antipolar orthorhombic (Pbca) ZrO2 with La on 3.12% of the cation sites and V on 3.12% of the cation sites, stress-free, one quasi-random Zr30LaVO64 cell / r2SCAN+rVV10 (remark: not checked against measurements) / shortest lattice parameter of the pseudocubic cell 5.042 angstrom / intermediate pseudocubic lattice constant 5.095 angstrom / longest pseudocubic lattice parameter 5.265 angstrom
fluorine-terminated diamond(111), one F atom per top C, etch step (*C)3CF + F(g) → (*C)2CF2 + *C• (F• breaking the C-C back bond), surface unit cell of 0.88 nm² / r2SCAN+rVV10 (remark: its electronic state is in doubt) / r(C–F) for the newly formed bond, product 1.35 angstrom